Computed values

Task: estimate the PBEsol on HSE06 geometries result for a F–H defect pair (F(i)–H(i)) in wurtzite gallium mononitride (charge +1, spin 1/2, about C1 symmetry, nucleus: Ga with 4 N at 1.89 to 1.94 Å, 1.89 Å from the atom with the most spin) (remark: a lower, rearranged state exists).
Answer: e²qQ/h for ⁶⁹Ga 26.0 MHz and spin-up minus spin-down electron count in the atom's Voronoi cell -0.003 electrons

Task: estimate the PBEsol on HSE06 geometries result for a F–vacancy defect pair (FO–VGa) in beta-gallium sesquioxide (charge +1, spin 3/2, on the Ga site with 4 O at a mean 1.84 Å and the O site with 3 Ga at a mean 1.91 Å, about Cs symmetry, nucleus: Ga with 6 O at 1.91 to 2.06 Å, 3.42 Å from the atom with the most spin, mean of 2 alike) (remark: the ground state is unsure; the sign means little, as η is near 1).
Answer: e²qQ/h for ⁶⁹Ga 9.78 MHz